Calculated properties

amorphous 2:1:1 indium-gallium-zinc oxide, O atom (bonded to 4 In; 3.12 Å from the defect) at an O vacancy (charge 0; the missing O was bonded to 2 In and 1 Ga; nearest metals In at 1.6 Å, In at 1.8 Å, In at 2.7 Å, Ga at 2.8 Å and Ga at 3.4 Å)
functional: LAK on r²SCAN geometries
remark: such values missed their lab check; a learned potential made the glass
¹⁷O quadrupolar coupling constant C_Q: 1.78 MHz